First-principles data

r2SCAN ΔSCF on r2SCAN+rVV10 geometries predicts that a surface Si atom (bonded to F and 2 Si, and to O of the adsorbate; 1.4 Å below the adsorbate-free surface's top heavy atom) beside reacted CoCp(CO)2 (inserted into a surface Si-Si bond) on Si(100)-(2×1), with one F on each dimer atom (coverage 0.85 per nm²) (remark: its lab check passed, but had no case like this; other products may be lower) has a core-level Si 2p3/2 binding energy (from the vacuum level of the adsorbate-free surface, calibrated to one measured line) of 107.47 eV, a core-level Si 2p3/2 binding-energy shift (relative to the substrate's own line) of 1.93 eV, an initial-state part of the Si 2p3/2 shift (relative to the substrate's own line) of 1.18 eV and a final-state (screening) part of the Si 2p3/2 shift (relative to the substrate's own line) of 0.75 eV.